compound	space group	case	theory	remark	result
MnNbCo₄	#216	-	r2SCAN	-	enthalpy of formation -0.16 eV atom⁻¹
CrMoN₂	#123	-	PBEsol	-	DOS near E_F (about ±0.2 eV) 0.744 states/eV per atom; Fermi-surface average of v_F 3.788 10⁵ m/s; DOS spin polarization near E_F 7.67 %; largest on-site spin moment 2.270 μ_B
Sc5AgS8	F-43m	+1% biaxial strain in the (111) plane	revPBE0	-	calculated direct band gap 3.179 eV
delafossite LaCuO₂	-	(112̄0)-plane biaxial strain: +1.5%	HSE06	doubtful	direction-averaged hole mass m_h (harmonic mean) 2.776 m_e